Calculated properties

Formula & Space group & Theory & Refractive index n (λ → ∞) & Electronic dielectric constant & Real part of the complex refractive index at 589 nm & Birefringence Δn at long wavelengths & Birefringence at 589 nm & Abbe number \\
\hline
Na$_{5}$Bi(P$_{2}$O$_{7}$)$_{2}$ & P-1, No. 2 & r2SCAN shifted to the HSE06 gap with spin–orbit coupling & 1.66 & 2.75 & 1.68 & 0.029 & 0.033 & 42 \\